Simulation summary

With RPBE on r²SCAN geometries, we obtain for one impact of a neutral 8 eV He atom on pristine W(100) (incident along the normal, on a line that passes 0.81 Å from W at the top and 1.67 Å from W 1.5 Å below the top, slab at 0 K, at the moment of the greatest force on the projectile) (remark: not checked against measurements; one trajectory, not a mean) a potential energy V (zero for the slab at rest with the projectile far away) of 6.08 eV. Calculations on one impact of a neutral 50 eV Ar atom on bare silicon (100) with p(2×2) dimer buckling (incident along the normal, aimed at a point 0.1 Å from the middle of the widest gap between the top atoms, on a line that passes 2.00 Å from Si 1.4 Å below the top and 0.10 Å from Si 2.7 Å below the top, slab at 0 K, at the moment of the greatest force on the projectile) with RPBE on r²SCAN geometries (remark: not checked against measurements; one trajectory, not a mean) yield a potential energy V (zero for the slab at rest with the projectile far away) of 24.68 eV.